Computed values

Q: What does B3LYP-D4/C-PCM with no outer waters give for aqueous-phase [Zr(C₆H₁₀NO₄)(OH)(H₂O)₂] (capped octahedral, singlet, ligand bound by 2 alcohol O, 1 amine N and 1 carboxyl O; ligand, in any protonation state: bicinate)?
A: The largest Zr–Ow bond distance is 2.392 Å.

Task: estimate the r²SCAN+rVV10//rev-vdW-DF2 result for TiCl3 adsorbed on Al-terminated Al3Ti(110) precovered with 10.7 C per nm² (1.4 nm² cell) (remark: the same calculation in rev-vdW-DF2 missed its lab check on clean surfaces; the surface itself rearranges; a ligand has nearly left the adsorbed molecule; the layer has a lower arrangement that the search missed; may include a further rebuilding of the surface).
Answer: adsorption energy E_ads (negative = bound) -4.61 eV

Task: estimate the PBE0-D3(BJ) on r²SCAN+rVV10 geometries result for the reaction Sn-O + H2O → Sn-OH + H-O of one molecule with one Sn-O bond in SnO₂ with an amorphous structure (bond selected as typical, Sn–O distance 2.04 Å, first shell of 7 O for the attacked Sn and 3 Sn for the leaving O, Sn–O–Sn angles involving the bond 109°, 133°) (remark: barely checked against measurements; a learned potential made the glass; other bonds change too; probably about 0.2 eV too low, to judge by coupled cluster on molecules; the search is unsure in glasses with a metal; includes the molecule's move from another atom, where it may react more easily).
Answer: activation energy relative to the molecule's lowest-energy state next to the bond 1.76 eV

Task: estimate the ωB97M-V//r²SCAN+rVV10 result for the reaction Hf* + Cl* + NH3(g) → Hf(NH2)* + HCl(g) at a top Hf atom (originally bonded to 4 O and 3 Cl) on m-HfO₂(1̄11) chlorinated to 9.2 Cl per nm² (1.31 nm² slab cell) (remark: not checked against measurements; a state may be metastable; includes the strain of a crowded layer; may include a rearrangement of the surface).
Answer: ΔE of ligand uptake 0.21 eV

Q: What does r²SCAN+rVV10 give for a rearranged form of bare C54-TiSi2(001), after adsorbing 0.6 F per nm² (1.57 nm² cell) (remark: a rebuilt layer, which a real surface needn't reach)?
A: The initial mean Bader charge of surface Ti later bonded to 1 added F is 1.18 e, the ⟨q_Bader⟩ after modification, surface Ti coordinated by 1 added F is 1.32 e, the average intact back-bond distance to Si and Ti prior to modification, for surface Ti subsequently coordinated by 1 added F is 2.643 Å and the modified-surface average length of uncleaved back bonds to silicon and titanium, for surface titanium bound to 1 of the introduced fluorine atoms is 2.697 Å.

Task: estimate the PBEsol ΔSCF on HSE06 geometries result for an O atom (bonded to 2 Si at 1.60 to 1.61 Å with an angle of 155°; 5.3 Å from the defect's centre; 6.1 Å into the amorphous SiO2 from the other interface) at an O vacancy (charge +1; spin moment 1 μB; 4.6 Å into the amorphous SiO2 from the interface) in a stack of SiO₂ on (11̄00) 4H-SiC (remark: atoms' shifts narrowly missed their lab check; one small model of the interface; the mean of any spin-split line; atoms move off their sites).
Answer: ΔBE (O 1s, same atom, with defect minus without) 0.14 eV

Q: What does LAK on r²SCAN geometries give for an In atom (bonded to 5 O at 2.04 to 2.21 Å) in amorphous In-Ga-Zn oxide (In:Ga:Zn = 3:1:1) (defect-free, quenched sample 8) (remark: such values missed their lab check, which had only other elements; a learned potential made the glass)?
A: The C_Q(¹¹⁵In) is 86 MHz.

Task: estimate the HSE06 ΔSCF on r²SCAN geometries result for Be on In's site next to a vacancy of P in zinc-blende InP (F-43m) (charge 0, atom: P with 1 Be at 2.14 Å and 3 In at 2.57 to 2.58 Å, 2.1 Å from the defect) (remark: such values missed their lab check, which had only other elements; one k-point can split like atoms by about 0.3 eV).
Answer: binding-energy shift of the P 2p photoemission peak from its position in the defect-free material -0.10 eV

Task: estimate the HSE06 (partly with r²SCAN force constants) + T-matrix and Boltzmann transport result for interstitial Ti in zinc-blende GaAs (F-43m) (charge +1, 3 unpaired electrons, no free-carrier scattering) (remark: the same calculation in r2SCAN missed its lab check on dopants that give free carriers; the defect's scattering is probably a little low; leaves out scattering by the defect's spin or reorientation).
Answer: critical defect concentration for a 10% drop in κL at 300 K 1.7e+19 cm^-3 and critical defect concentration for a 50% drop in κL at 300 K 2.7e+20 cm^-3

Q: What does RPBE//rev-vdW-DF2 give for the reaction CO2* → CO* + O* on Ni-terminated δ-Ni2Si(100) (axes b < a < c) precovered with 5.7 CO per nm² (slab cell with a surface area of 1.05 nm²) (remark: the layer rearranges into a higher form than its reference, and a lower one may exist; it binds differently on the clean surface)?
A: The transition-state destabilization relative to the clean surface, both energies referenced to the gas (positive = less stable) is 0.41 eV.

Task: estimate the DD-PBE0 on HSE06 geometries result for Si on Ge's site next to a vacancy of Ge in rutile GeO2 (P42/mnm) (charge -2, spin 1, about C1 symmetry, nucleus: O with 2 Ge at 1.90 to 1.91 Å, with the most spin).
Answer: ¹⁷O isotropic hyperfine coupling constant -28.2 MHz, anisotropic part b of the ¹⁷O hyperfine interaction (A∥ = a_iso + 2b) -66.5 MHz and spin density integrated over the atom's Voronoi cell 0.882 electrons

Q: What does r²SCAN with HSE06 band edges give for a hydrogen atom occupying a fluorine lattice site in orthorhombic yttrium fluoride (Pnma) (at the 8d position surrounded by 3 Y and 8 F atoms at 2.55 Å on average) (remark: a further charge may be stable; the carriers may be the host's own; a charge may not be stable)?
A: The lowest thermodynamically stable charge state is -4 e.

Q: What does r²SCAN give for vacancy-mediated lithium diffusion in cubic ScAl (Pm3̄m) (on the Al sublattice, in a pair with one Al vacancy) (remark: this method missed its lab check; the whole cell distorts, so it may depend on the cell's size; an upper bound)?
A: The Ea for diffusion at constant cv is 2.98 eV.

Task: estimate the optB88-vdW//rev-vdW-DF2 result for the reaction Ru(Me-amd)2(CO)2* → Ru(CH3NC(CH3)NCH2)(Me-amd)(CO)2* + H* on Ru(0001) precovered with 1.3 Me-amd per nm² (1.59 nm² cell, Me-amd: N,N'-dimethylacetamidinate) (remark: the same calculation in rev-vdW-DF2 missed its lab check on clean surfaces' barriers; the search may have missed a lower arrangement of the layer; the clean surface was searched harder than the layer).
Answer: transition-state destabilization relative to the clean surface, both energies referenced to the gas (positive = less stable) 0.24 eV

Q: What does DD-PBE0 on r²SCAN geometries give for interstitial Co in Si-rich a-SiN:H (13 at.% H) (charge state q = 0, lowest-energy site per supercell, averaged over supercells) (remark: not checked against measurements; the glass is a bond-switching model; the glass settled further in some cells)?
A: The formation energy with μ_Co set to the energy of an isolated Co atom is -2.31 eV.

Task: estimate the r²SCAN ΔSCF on HSE06 geometries result for an O atom (bonded to 1 H at 0.98 Å and 3 In at 2.27 to 2.30 Å; bonded to the added H; 2.8 Å into the bixbyite In2O3 from the interface) at Hf on In's site with added H (charge +2; 3.6 Å into the bixbyite In2O3 from the interface) in a stack of bixbyite In₂O₃(001) capped with amorphous Al₂O₃ (remark: atoms' shifts narrowly missed their lab check; one small model of the interface).
Answer: core-level O 1s binding-energy shift (relative to the mean line inside the bixbyite In2O3 without the defect) 2.56 eV